Calculated properties

Task: estimate the revPBE+D3(BJ) result for orthorhombic BaSi [Cmcm, No. 63].
Answer: DOS within ~0.2 eV of EF 0.296 states/eV per atom

Q: What does PBEsol give for Hf3TiC4 [P4/mmm]?
A: The DOS within ~0.2 eV of EF is 0.145 states/eV per atom, the G_VRH is 188.0 GPa, the isotropic Young's modulus in the Voigt–Reuss–Hill (VRH) scheme is 450.6 GPa, the elastic stiffness constant C11 is 493.1 GPa, the elastic stiffness constant C12 is 149.3 GPa and the elastic stiffness constant C13 is 104.1 GPa.

Task: estimate the MS2 result for B20 PtAl [P213, No. 198] (remark: doubtful).
Answer: DOS within ~0.2 eV of EF 0.180 states/eV per atom

Task: estimate the PBE result for the (100) surface plane of tetragonal V3B2 [P4/mbm, No. 127] (5.7 Å thick film).
Answer: DOS within ~0.2 eV of EF 0.931 states/eV per atom